Simulation summary

CdHg4SeSTe3 [Pm] / r2SCAN meta-GGA / average distance d_avg from Se to the 4 nearest atoms 2.728 Å / average distance d_avg from S to the 4 nearest atoms 2.635 Å
CsKNa2Se2 [No. 11] / HSE06 hybrid DFT / average distance d_avg from Se to the 4 nearest atoms 2.946 Å
Cd4HgS2TeSe2 [No. 8] / r2SCAN meta-GGA / average distance d_avg from Se to the 4 nearest atoms 2.667 Å / average distance d_avg from Te to the 4 nearest atoms 2.807 Å
Hg6SeSTe4 [Cm] / r2SCAN meta-GGA / average distance d_avg from Se to the 4 nearest atoms 2.705 Å / average distance d_avg from S to the 4 nearest atoms 2.605 Å
Ag2In2Te3Se [No. 7] / HSE06 hybrid DFT / average distance d_avg from Se to the 4 nearest atoms 2.656 Å / average distance d_avg from Te to the 4 nearest atoms 2.809 Å
Hg2Zn8S2Te3Se5 [No. 5] / r2SCAN meta-GGA / average distance d_avg from Se to the 4 nearest atoms 2.526 Å / average distance d_avg from Te to the 4 nearest atoms 2.642 Å
MgHgZn2Te3Se [No. 1] / HSE06 hybrid DFT / average distance d_avg from Se to the 4 nearest atoms 2.578 Å
Fe2Se2S [No. 5] / GGA-PBEsol / average distance d_avg from Se to the 4 nearest atoms 2.342 Å / average distance d_avg from S to the 4 nearest atoms 2.249 Å
Y4Se3STe2 [No. 5] / HSE06 hybrid DFT / average distance d_avg from Se to the 4 nearest atoms 2.839 Å / average distance d_avg from S to the 4 nearest atoms 2.749 Å
Hg3Mg6Se4S2Te3 [Cm] / HSE06 hybrid DFT / average distance d_avg from Se to the 4 nearest atoms 2.627 Å / average distance d_avg from S to the 4 nearest atoms 2.516 Å
Mg2Cd8S6TeSe3 [No. 6] / HSE06 hybrid DFT / average distance d_avg from Se to the 4 nearest atoms 2.609 Å / average distance d_avg from Te to the 4 nearest atoms 2.741 Å
Ba2Cd2SeS3O16 [P1] / r2SCAN meta-GGA / average distance d_avg from Se to the 4 nearest atoms 1.655 Å